Formula	System	Method	Remark	Result
OH-terminated SiO2(101) (α-cristobalite, single silanols, 4.9 OH nm⁻²)	etch step (*O)SiF3 + H2O(g) + H2O(g) → *OH + H2O(g) + SiF3(OH)(g) (H2O breaking the last Si-O back bond, with a second H2O as the proton's relay; once the site has reacted with 2 HF), 1.63 nm² cell	HSE06-D3(BJ)//r2SCAN+rVV10 with a ωB97M-V cluster correction	not checked against measurements	ΔE_ads of the co-adsorbed reactant pair (negative if favorable) -1.43 eV; ΔE (separated reactants → separated products) 0.21 eV; reaction energy from separated reactants to adsorbed products -0.93 eV; desorption energy E_des of both gas-phase products 1.14 eV
β-Si3N4(0001) with 6.0 × 10¹⁴ Cl/cm² and 6.0 × 10¹⁴ NH/cm²	etch step (*N)2(*NH)SiCl + HF(g) + HF(g) → (*N)2SiClF + *NH2 + HF(g) (HF breaking the Si-N back bond (to *NH), with a second HF as the proton's relay), 1.50 nm² cell	rev-vdW-DF2//r2SCAN+rVV10	not checked against measurements	ΔE_ads of the co-adsorbed reactant pair (negative if favorable) -0.49 eV
dimerized Si0.5Ge0.5(100)-(2×1) with all dimer atoms singly capped by hydrogen	etch step (*Ge)(*Si)Si(OH)2 + H2O(g) + H2O(g) → (*Si)Si(OH)3 + *GeH + H2O(g) (H2O breaking the Si-Ge back bond, with a second H2O as the proton's relay; once the site has reacted with 1 H2O), at the Si that starts bonded to O at 1.64, O at 1.65, Si at 2.36 and Ge at 2.40 Å, whose 2.40 Å bond breaks, 1.22 nm² cell	HSE06-D3(BJ)//r2SCAN+rVV10 with a ωB97M-V cluster correction	not checked against measurements; one random arrangement of the alloy	ΔE_ads of the co-adsorbed reactant pair (negative if favorable) -0.98 eV; ΔE (separated reactants → separated products) -0.72 eV; reaction energy from separated reactants to adsorbed products -1.02 eV; desorption energy E_des of the volatile product 0.30 eV